Calculated properties

We ran PBEsol on InGeAlTe$_{3}$ [P3m1, #156] (remark: doubtful: two programs disagree under PBEsol) and found that its polarization-averaged intraband plasma energy is 2.941 eV and its ω$_{p}$ (basal plane) is 2.756 eV.
We ran GAM on Al2PN [P4/mmm] and found that its cell volume per atom is 12.2 A^3/atom.
We ran PBEsol+DMFT on CaIrRuSi$_{2}$ [I$\bar{4}$m2, #119] and found that its largest persistent d-electron local moment in the paramagnet is 0.071 Bohr magnetons, its max. instantaneous d moment is 1.384 Bohr magnetons and its QP mass enhancement is 1.048.
We ran MACE-MPA-0 (machine-learned potential) on ScInCO [R$\bar{3}$m, #166] and found that its cell volume per atom is 14.3 A^3/atom.
We ran r2SCAN on K$_{4}$InIBr$_{4}$ [I4/m, #87] and found that its cell volume per atom is 37.8 A^3/atom.
We ran SevenNet-l3i5 (machine-learned potential) on PdZnSb2 [P-3m1] and found that its elastic modulus C$_{44}$ is 11.35 GPa, its isotropic Poisson ratio (VRH) is 0.412, its speed of sound (longitudinal, polycrystalline) is 3.395 km s⁻¹, its S-wave velocity of the polycrystalline material is 1.313 km s⁻¹ and its Debye characteristic temperature from elastic data is 158.0 K.
When Ge$_{5}$SSe$_{2}$Te$_{2}$ [I4mm, #107] is calculated with r2SCAN+SOC, the cell volume per atom is 24.4 A^3/atom.
We ran PBEsol on Zr$_{2}$Mo$_{3}$N$_{5}$ [P$\bar{6}$m2, #187] and found that its heat of formation is -0.91 eV per atom.
We ran HSE06 on TaWCu$_{2}$ [Pm, #6] and found that its bulk modulus B is 195 GPa.
We ran AM05 on Ag$_{2}$Ga$_{2}$S$_{3}$Te [C2, #5] (-1.5% biaxial strain in the (010) plane) and found that its elastic strain energy is 2.304 meV per atom and its mean in-plane stress (negative in compression) is -1.021 GPa.
We ran r2SCAN+rVV10 on Ru$_{2}$GeAl [P4/mmm, #123] (on the lattice of Ru2GeSn) and found that its near-Fermi-level density of states (DOS, window half-width ≈ 0.2 eV) is 0.558 states/eV per atom and its average electron speed at the Fermi level is 4.413 10⁵ m/s.
When Ba$_{2}$Mg$_{3}$In [R$\bar{3}$m, #166] (on the lattice of Ba2Mg3Al) is calculated with HISS, the calculated band gap is 0.00 eV.
We ran PBEsol on Pb4SSeTe2 [P3m1] (in the unit cell of Hg4SSeTe2) (remark: without LO-TO splitting) and found that its highest phonon wavenumber at q = 0 (without LO–TO splitting) is 254 cm^-1.
When Mg$_{2}$Zn$_{3}$CdS$_{2}$Se$_{4}$ [P1, #1] (-3% biaxial strain in the (100) plane) is calculated with HSE06, the calculated direct band gap is 2.809 eV, the elastic strain energy is 15.16 meV per atom and the mean in-plane stress (negative in compression) is -3.479 GPa.
We ran TM on Ru$_{2}$AlSi [Fm$\bar{3}$m, #225] and found that its near-Fermi-level density of states (DOS, window half-width ≈ 0.2 eV) is 0.420 states/eV per atom and its average electron speed at the Fermi level is 6.238 10⁵ m/s.
When B$_{4}$AlSb$_{3}$As$_{2}$ [Imm2, #44] (+2.25% uniaxial strain along [001]) is calculated with PBEsol, the lowest optical phonon frequency at Γ (imaginary shown as negative) is 59.31 cm^-1.